1. Mo₃Al₂C [P4₁32, no. 213], Na incorporated on the Mo sublattice, 1/12 substitution: MS0 (remark: doubtful: it includes the strain energy of another functional's geometry) ΔE_sub 2.05 eV
2. HfAuIn [P6̄m2, no. 187], Mg incorporated on the In sublattice, 1/12 substitution: TM (remark: doubtful: the cells may differ in a second way, such as a distortion that only some of them made, so their differences needn't come from the stated change) density of electronic states g(E) within roughly 0.4 eV on either side of the Fermi level 0.502 states/eV per atom
3. Fe₂Ir₃ [R3̄m, no. 166], (101̄1) surface plane, t_film = 4.6 Å: PBEsol work function Φ 5.01 eV
4. HfTiNiSi₂ [I4̄m2, no. 119]: r2SCAN formation enthalpy -0.54 eV atom⁻¹
5. LaNi₂SbC [Cmcm, no. 63]: MACE-MPA-0 (machine-learned potential) θ_D from elastic constants 312.6 K
6. HfZr₃MoC₅ [R3m, no. 160]: PBEsol density of electronic states g(E) within roughly 0.4 eV on either side of the Fermi level 0.248 states/eV per atom
7. KPtF₆, (112̄0)-oriented film, roughly 7 Å in thickness, outermost F sites occupied by Cl: r2SCAN (remark: doubtful: the average over energy may be far from the value at the Fermi level itself, and can even change the other way) density of electronic states g(E) within roughly 0.2 eV on either side of the Fermi level 0.695 states/eV per atom
8. BaAg2AlSe4 [I222], (100) surface, 10.4 Å film: r2SCAN+SOC (remark: doubtful: a label or description may not fit the structure that was computed) work function Φ 5.72 eV
9. NaTlO₂ [I4₁/amd, no. 141], (101) surface plane, t_film = 12.8 Å: OFR2 (remark: doubtful: it includes the strain energy of another functional's geometry) surface energy per unit area 0.59 J m-2
10. In₂AlF₆ [C2/m, no. 12], (010) surface plane, t_film = 14.5 Å: SevenNet-l3i5 (machine-learned potential) surface energy per unit area 0.12 J m-2
11. Pd₄AuIn₃ [P4/mmm, no. 123], neutral Au-on-In antisite defect (site 2 of 3), calculated in a cell of 32 atoms: r2SCAN+SOC density of electronic states g(E) within roughly 0.4 eV on either side of the Fermi level 0.349 states/eV per atom
12. ThNpO₂Se₂ [Imma, no. 74]: r2SCAN (remark: doubtful: it includes the strain energy of another functional's geometry) energy relative to the composition-weighted average of NpOSe and ThOSe in their P4/nmm forms -31.35 meV atom⁻¹